LAK on r2SCAN geometries gives an In atom (bonded to 5 O at 2.06 to 2.37 Å) in reduced-density amorphous InGaZnO4 (ρ = 4.75 g cm⁻³) (non-defective cell, melt-quench realization 6) (remark: such values missed their lab check, which had only other elements; a learned potential made the glass) a ¹¹⁵In NMR quadrupolar coupling parameter C_Q of -170 MHz.